Simulation summary

When Ag2CoCu2 [#139] is calculated with DFT (LDA) (remark: without LO-TO splitting), the highest Γ-point phonon frequency is 261 cm⁻¹. When GeIr7 [#225] is calculated with SevenNet-l3i5 (machine-learned potential) (remark: without LO-TO splitting), the highest Γ-point phonon frequency is 165 cm⁻¹. We ran DFT-r2SCAN on a freestanding sheet of indium suboxide (In2O) (remark: doubtful; without LO-TO splitting) and found that its highest Γ-point phonon frequency is 184 cm⁻¹. When CrLi2O4Pb [#121] is calculated with DFT-PBEsol (remark: without LO-TO splitting), the highest Γ-point phonon frequency is 694 cm⁻¹. We ran PET-OMat-S (machine-learned potential) on Ga3Ir4Zn [#166] (remark: without LO-TO splitting) and found that its highest Γ-point phonon frequency is 212 cm⁻¹. We ran MACE-MPA-0 (machine-learned potential) on Ag2BaSSe3Sn [#8] (remark: without LO-TO splitting) and found that its highest Γ-point phonon frequency is 301 cm⁻¹. When PtSeTl [#12] is calculated with DFT-PBEsol (remark: without LO-TO splitting), the highest Γ-point phonon frequency is 224 cm⁻¹. When InGaAs2 [P3m1] (on the lattice of InGaP2) is calculated with DFT-r2SCAN (remark: without LO-TO splitting), the highest Γ-point phonon frequency is 287 cm⁻¹.